Simulation summary

DFT (r2SCAN) predicts that N on O's site in amorphous InGaZnO4 (cooled at 270 K/ps) (at an O site originally bonded to Ga at 1.84 Å, Zn at 2.05 Å, In at 2.14 Å, Zn at 2.18 Å) (remark: a learned potential made the glass; not checked against measurements, and a related check on crystals missed; a single hole may be bound too weakly; one site in one model; the holes would rather be in the valence band) has an effective correlation energy U of 0.64 eV.
DFT (r2SCAN) predicts that a C dangling bond (backed by three Si, a C adatom over a second-layer C) near the interface of nitrided SiO2 on the polar faces of 4H-SiC (0.4 Å into the amorphous SiO2 from interface 1, the Si face, (0001), of 4H-SiC against nitrided SiO2) (remark: one site in one model; the same calculation in HSE06 missed its lab check) has an effective correlation energy U (charge 0) of 0.72 eV.